Compound & Case & Functional & Remark & Electronic energy gap (quartet minus sextet) [eV] \\
\hline
gaseous MoCl(NCMe)2 & name: bis(acetonitrile)chloromolybdenum & r2SCAN-D4//ωB97X-D3(BJ) & - & 0.10 \\
gaseous FeCl2(CO)3⁺ & sextet, cation of: tricarbonyldichloroiron & PBE0-D3(BJ)//ωB97X-D3(BJ) & a ground state's spin is unsure & -0.05 \\
gaseous MoCl(OH)⁻ & sextet, anion of: chloro(hydroxo)molybdenum & PBE0-D3(BJ)//ωB97X-D3(BJ) & - & 0.60 \\
gaseous NbI⁻ & sextet, anion of: niobium monoiodide & ωB97M-V//ωB97X-D3(BJ) & a ground state's spin is unsure & 0.13 \\
gaseous Mo(acac) & name: (acetylacetonato)molybdenum & PBE0-D3(BJ)//ωB97X-D3(BJ) & the quartet is spin-contaminated, so the true gap may differ much; a ground state's spin is unsure & -0.04 \\
gaseous FeOF & name: fluorooxoiron & ωB97M-V//ωB97X-D3(BJ) & the quartet is spin-contaminated, so the true gap may differ much; a ground state's spin is unsure & 0.00 \\
gaseous Mo(PMe3)2⁻ & sextet, anion of: bis(trimethylphosphine)molybdenum & PBE0-D3(BJ)//ωB97X-D3(BJ) & a ground state's spin is unsure; more diffuse functions might bind the anion more; the ion is at best metastable & 0.15 \\
gaseous FeOCl2⁻ & sextet, anion of: dichlorooxoiron & B2GP-PLYP-D3(BJ)//ωB97X-D3(BJ) & the quartet is spin-contaminated, so the true gap may differ much & 0.41 \\